First-principles data

Calculations on the reaction Zr(CH3O)(MeCp)2(CH3)* → Zr(MeCp)2(CH3)* + CH3O* on Si-terminated ZrSi2(021) (axes c < a < b) with r2SCAN+rVV10//rev-vdW-DF2 (remark: this method puts whole depositions too far uphill) yield a surface reaction energy ΔE, each adsorbate in its own cell of -0.62 eV.
Calculations on the decomposition of AlH(CH3)2* to AlH(CH3)* + CH3* on Cp-covered Al/Ni-terminated NiAl(110) at 2.4 Cp/nm² (simulation cell of 1.64 nm² in the surface plane) with rev-vdW-DF2 (remark: this method puts whole depositions too far uphill; the layer rearranges into a higher form than its reference, and a lower one may exist; the search may have missed a lower arrangement of the layer) yield a surface reaction energy ΔE, each adsorbate in its own cell of 0.35 eV.
With RPBE//rev-vdW-DF2, we obtain for the conversion of surface-bound SiH4 to surface-bound SiH3 and one H adatom on Ir(111) with acac preadsorbed at an areal density of 1.9 nm⁻² (1.61 nm² cell, acac: acetylacetonate) (remark: not checked against measurements; an adsorbed state may be short-lived; it may split as it lands; a bond is so stretched that an adsorbate may be little more than its pieces) a surface reaction energy ΔE, each adsorbate in its own cell of -1.76 eV.
With optB88-vdW//rev-vdW-DF2, we obtain for the reaction CHCHCCHCH* + O* → CHCHCCHC* + OH* on Rh(100) (remark: not checked against measurements) a surface reaction energy ΔE, each adsorbate in its own cell of 0.40 eV.
Calculations on the etch step (*Ge)2(*GeH)Ge• + F2(g) → (*Ge)2(*GeH)GeF + F(g) (the dangling bond taking F from F2) on H-terminated Ge(100)-(2×1) (one H per dimer atom) (periodic slab with a lateral area of 1.28 nm²) with r2SCAN+rVV10 (remark: not checked against measurements; other bonds change too) yield an energy of the separated products relative to the separated reactants of -3.20 eV, a ΔE_rxn from isolated reactants to adsorbed products (before desorption) of -6.56 eV and an E_des of the gaseous product of 3.36 eV.
With RPBE//rev-vdW-DF2, we obtain for CH2OH* → HCHO* + H*, Al/Cu-terminated η2-CuAl(001), axes b < c < a (remark: not checked against measurements) a surface reaction energy ΔE, each adsorbate in its own cell of -0.37 eV.
Calculations on the reaction O-H* + O-SnMe3* → (O)2SnMe2* + CH4 (later ligand exchange; following O-H* + SnMe4 → O-SnMe3* + CH4; the grafted Sn is bonded to one O of the surface) on amorphous SiO2 with 4.1 OH per nm² (1.45 nm² cell) with HSE06-D3(BJ)//r2SCAN+rVV10 (remark: not checked against measurements; may be largely strain; one patch of a glass that a learned potential made) yield an E(separated products) − E(initial state) of -0.16 eV, a ΔE_rxn to the adsorbed products, prior to product desorption of -0.39 eV and an energy required to desorb the gaseous product of 0.23 eV.
With rev-vdW-DF2, we obtain for CH3C(C)O* → CH3CC* + O* on the Si-terminated MnP-type RhSi(011) surface (b < a < c setting) with 15.2 Si nm⁻² preadsorbed (simulation cell of 1.58 nm² in the surface plane) (remark: not checked against measurements; the surface itself rearranges) a surface reaction energy ΔE, each adsorbate in its own cell of -0.66 eV.
Calculations on the reaction Hf(NH2)(Cp)* → Hf(NH2)* + (Cp)* on Hf/N-terminated HfN(100) with optB88-vdW//rev-vdW-DF2 (remark: this method puts whole depositions too far uphill) yield a surface reaction energy ΔE, each adsorbate in its own cell of 1.21 eV.
With r2SCAN+rVV10//rev-vdW-DF2, we obtain for the reaction Ru(acac)2(CO)2* → Ru(acac)(CO)2* + acac* on Ru(10-11) (acac: acetylacetonate) (remark: this method puts whole depositions too far uphill) a surface reaction energy ΔE, each adsorbate in its own cell of -1.23 eV.
Calculations on the reaction N2H4* → NH2NH* + H* on Mo(110) precovered with 2.9 (CH3)3CN per nm² (1.75 nm² cell) with rev-vdW-DF2 (remark: not checked against measurements) yield a surface reaction energy ΔE, each adsorbate in its own cell of -1.51 eV.
Calculations on the etch step (*Si)(*SiH)2Si(OH) + OH(g) → (*SiH)2Si(OH)2 + *Si• (OH• breaking the Si-Si back bond) on Si(110) with one H on each top Si atom (lateral cell area of 1.25 nm²) with HSE06-D3(BJ)//r2SCAN+rVV10 (remark: not checked against measurements) yield a reaction energy relative to the separated reactants of -2.41 eV.
With rev-vdW-DF2, we obtain for the reaction Al(iPr-amd)Cl* → Al(iPr-amd)* + Cl* on Al-terminated Ni2Al3(10-11) (iPr-amd: N,N'-diisopropylacetamidinate) (remark: this method puts whole depositions too far uphill) a surface reaction energy ΔE, each adsorbate in its own cell of 0.22 eV.
With ωB97M-V//r2SCAN+rVV10, we obtain for the ligand transfer F* + SiCl3(CH3) → Cl* + SiFCl2(CH3), which hands Cl to a top Al atom (originally bonded to 5 F) on (01-12) surface of α-AlF3 at its pentacoordinate site (lateral cell area of 1.92 nm²) (remark: not checked against measurements; the ligand ends on another atom) a net reaction energy including product desorption, relative to the separated reactants of -0.19 eV and an energy change on desorption of the gaseous product of 0.64 eV.
With RPBE//rev-vdW-DF2, we obtain for the reaction Zr(CH3)I3* → ZrI3* + CH3* on Al-terminated D023-ZrAl3(110) (remark: this method puts whole depositions too far uphill) a surface reaction energy ΔE, each adsorbate in its own cell of 0.03 eV.
With r2SCAN+rVV10//rev-vdW-DF2, we obtain for *CoH → *Co + *H on the mixed Co/Si-terminated CoSi2(110) surface (remark: this method puts whole depositions too far uphill) a surface reaction energy ΔE, each adsorbate in its own cell of -0.18 eV.